DFT results

Q: What does GGA-PBEsol give for PrSbTe in P4/nmm (wavelength: 555, thickness: 200)?
A: The color coordinate b* is -6, the chroma is 9, the integrated solar absorptance A_sol of an optically flat surface is 51 %, the visible light transmittance of a film 200 nm thick is 0.00 %, the bandwidth of hyperbolic dispersion is 0.25 eV and the difference in %R between polarizations (λ = 555 nm) is 1 points.

Q: What does a fit to the RPA's screening (on r2SCAN's bands) give for SnIn2Te in I-42d?
A: The range-separation parameter is 1.08 Å⁻¹.